We ran DFT (PBE) on Fe3Ge (space group Pm-3m) (on the lattice of Fe3Si) and found that its mean NN distance is 2.529 Å and its average of the 12 shortest interatomic distances from the Ge site is 2.529 Å.
We ran DFT (PBEsol) on C1 Ge2 (space group #156) (at 4 gigapascals) (remark: doubtful: the k-mesh, or the interpolation on it, may be too coarse) and found that its mean NN distance is 2.080 Å and its maximum first-shell Ge–neighbour separation r_max is 2.721 Å.
When AgPbF6 (space group P-1) (on the lattice of AgSnF6) is calculated with DFT (PBE), the mean NN distance is 2.084 Å and the average of the 6 shortest interatomic distances from the Pb site is 2.111 Å.
We ran r2SCAN meta-GGA on Ba1 O6 Sr1 Ti2 (space group #123) (in the BaSrHf2O6 lattice) and found that its mean NN distance is 2.223 Å and its average of the 6 shortest interatomic distances from the Ti site is 2.067 Å.
We ran DFT (PBE) on rock-salt HfN (space group #225) (-3% axial strain along [001] at fixed cross-section) and found that its mean NN distance is 2.199 Å, its shortest Hf–neighbor distance in the first coordination shell is 2.199 Å and its maximum first-shell Hf–neighbour separation r_max is 2.267 Å.
When TaNb3C2N2 (space group R-3m) (+1.6% biaxial strain in the (0001) plane, other dimensions held) is calculated with DFT (PBE), the mean NN distance is 2.240 Å, the shortest N–neighbor distance in the first coordination shell is 2.229 Å and the maximum first-shell N–neighbour separation r_max is 2.271 Å.
When S1 Se3 Sn2 (space group #187) (in the W2SSe3 lattice) is calculated with PBE+D3(BJ), the mean NN distance is 2.690 Å and the average of the 6 shortest interatomic distances from the Sn site is 2.807 Å.
When Ge8 Si7 Sn1 (space group #115) (+3% shear deformation between [001] and [100]) is calculated with DFT (PBEsol), the mean NN distance is 2.411 Å, the shortest Si–neighbor distance in the first coordination shell is 2.391 Å and the maximum first-shell Si–neighbour separation r_max is 2.435 Å.
When N3 Nb1 Ti2 (space group #12) ((001) biaxial strain, ε∥ = -3%, ε⊥ = 0) is calculated with DFT (PBEsol), the mean NN distance is 2.067 Å, the shortest Ti–neighbor distance in the first coordination shell is 2.044 Å and the maximum first-shell Ti–neighbour separation r_max is 2.095 Å.
We ran DFT (PBEsol) on Al2 Cu1 Se4 (space group #227) (in the CuCr2Se4 lattice) and found that its mean NN distance is 2.365 Å and its average of the 6 shortest interatomic distances from the Al site is 2.501 Å.
When orthorhombic tridymite (SiO2) (space group #20) (+2% axial strain along [010] at fixed cross-section) is calculated with DFT (PBE), the mean NN distance is 1.621 Å, the shortest Si–neighbor distance in the first coordination shell is 1.617 Å and the maximum first-shell Si–neighbour separation r_max is 1.627 Å.
We ran DFT (PBE) on RbLaHfZrO6 (space group Cm) (+1.5% shear strain between [010] and [001]) and found that its mean NN distance is 2.199 Å, its shortest Hf–neighbor distance in the first coordination shell is 2.061 Å and its maximum first-shell Hf–neighbour separation r_max is 2.135 Å.
We ran DFT (PBE) on an isolated sheet of Al2 Cl1 N1 (+3% in-plane biaxial strain) and found that its mean NN distance is 1.969 Å, its height difference Δz between the highest and lowest atoms is 5.435 Å, its shortest N–neighbor distance in the first coordination shell is 1.836 Å and its maximum first-shell N–neighbour separation r_max is 1.864 Å.
When Ga2 In1 O6 Y1 (space group #146) (in the ScInGa2O6 lattice) is calculated with DFT (PBE), the mean NN distance is 1.988 Å and the average of the 6 shortest interatomic distances from the Y site is 2.256 Å.
We ran DFT (PBE) on Al1 Ga3 Sb4 (space group #160) (+2% axial strain along [0001] at fixed cross-section) and found that its mean NN distance is 2.705 Å, its shortest Al–neighbor distance in the first coordination shell is 2.706 Å and its maximum first-shell Al–neighbour separation r_max is 2.733 Å.
When rhombohedral Sb ((10-10) biaxial strain, ε∥ = -3%, ε⊥ = 0) is calculated with DFT (PBE), the mean NN distance is 2.923 Å, the shortest Sb–neighbor distance in the first coordination shell is 2.923 Å and the maximum first-shell Sb–neighbour separation r_max is 2.950 Å.
When orthorhombic GeSe (+1.5% axial strain along [001] at fixed cross-section) is calculated with r2SCAN+rVV10, the mean NN distance is 2.558 Å, the shortest Se–neighbor distance in the first coordination shell is 2.558 Å and the maximum first-shell Se–neighbour separation r_max is 2.564 Å.
We ran DFT (PBE) on B8 BaO ((0001) biaxial strain, ε∥ = +1%, ε⊥ = 0) and found that its mean NN distance is 2.774 Å, its shortest Ba–neighbor distance in the first coordination shell is 2.774 Å and its maximum first-shell Ba–neighbour separation r_max is 2.774 Å.
We ran PBE+D3(BJ) on Mo1 S4 W1 (space group #160) ((0001) biaxial strain, ε∥ = +3%, ε⊥ = 0) and found that its mean NN distance is 2.426 Å, its shortest S–neighbor distance in the first coordination shell is 2.423 Å and its maximum first-shell S–neighbour separation r_max is 2.429 Å.
When Hf1 N4 Zr3 (space group #12) (+2.4% axial strain along [010] at fixed cross-section) is calculated with r2SCAN meta-GGA, the mean NN distance is 2.268 Å, the shortest Zr–neighbor distance in the first coordination shell is 2.293 Å and the maximum first-shell Zr–neighbour separation r_max is 2.351 Å.
We ran r2SCAN meta-GGA on In (space group #220) and found that its mean NN distance is 3.194 Å, its a is 6.829 Å and its average of the 8 shortest interatomic distances from the In site is 3.194 Å.
When Ge3 Ni1 Y1 (space group #65) (in the YNiSi3 lattice) is calculated with DFT (PBEsol), the mean NN distance is 2.373 Å and the average of the 3 shortest interatomic distances from the Ge site is 2.310 Å.
When Cd1 S1 (space group #186) (in the CdSe lattice) is calculated with DFT (PBEsol), the mean NN distance is 2.632 Å and the average of the 4 shortest interatomic distances from the S site is 2.635 Å.
We ran r2SCAN meta-GGA on S2 Se3 Sn5 (space group #12) (in the Ge5S2Se3 lattice) and found that its mean NN distance is 2.736 Å and its average of the 6 shortest interatomic distances from the Sn site is 2.765 Å.